## AgCuGa (space group No. 12)
r²SCAN results
hyperbolic window width: 0.00 eV
average interband ε₂ between 800 and 2500 nm: 39